{"compound": "RbAu2PSe4", "space_group": "#23", "system": "+2.25% biaxial strain in the (001) plane", "method": "HSE", "me* [mₑ]": 0.36}
{"compound": "Ru5Mn3", "space_group": "#139", "method": "LDA", "remark": "not the ground state", "net magnetic moment μ [μB/atom]": 0.26}
{"compound": "TaNb3AsP3", "space_group": "#8", "system": "at 15 GPa", "method": "r²SCAN", "lattice parameter a [Å]": 11.63, "unit-cell parameter b [Å]": 3.290, "cell length c [Å]": 6.634, "ρ_calc [g/cm3]": 8.561, "average nearest-neighbor distance ⟨dNN⟩ [Å]": 2.489, "shortest As–X distance (X in the first shell) [Å]": 2.544}
{"compound": "FeCo4Ni3", "space_group": "Pmm2", "method": "SevenNet-0 (machine-learned potential)", "formation energy per atom [eV/atom]": 0.01}
{"compound": "CoPS", "space_group": "#31", "method": "mBJ", "optical absorption threshold at 10 per micron [eV]": 1.895, "spectral reflectance at 589 nm [%]": 43.11, "n at 589 nm": 4.617, "Im(ñ) at 589 nm": 0.954, "n at 193 nm": 2.037, "Im(ñ) at 193 nm": 2.267}
{"compound": "Ti2ZrC", "space_group": "#194", "system": "on the lattice of Ti2AlC", "method": "PET-OMat-S (machine-learned potential)", "bulk elastic modulus [GPa]": 179}
{"compound": "Cs2Li2RhO4", "space_group": "#71", "system": "+2% biaxial strain in the (001) plane", "method": "HSE", "net magnetic moment μ [μB/atom]": 0.11}
{"compound": "CoGa2S4", "space_group": "#164", "method": "rVV10", "single-crystal elastic constant C13 [GPa]": 18.30, "single-crystal elastic constant C33 [GPa]": 62.29, "single-crystal elastic constant C44 [GPa]": 11.18, "highest spin moment of any atom [μ_B]": 0.924, "Poisson's ratio from the Hill-averaged bulk and shear moduli": 0.296}
{"compound": "S2As2O9", "space_group": "#14", "system": "at 1 GPa", "method": "HSE12", "remark": "doubtful: the result may have an error that comes from the set-up or the analysis", "me* [mₑ]": 1.56}
{"compound": "Cd3HgS4", "space_group": "#160", "method": "HSE", "computed Eg [eV]": 1.47}
{"compound": "Ag5Au2", "space_group": "#139", "system": "-1% biaxial strain in the (100) plane", "method": "LDA", "computed Eg [eV]": 0.00}
{"compound": "Al2IBr", "space_group": "#12", "method": "evGW@r2SCAN", "computed minimum direct energy gap [eV]": 1.917}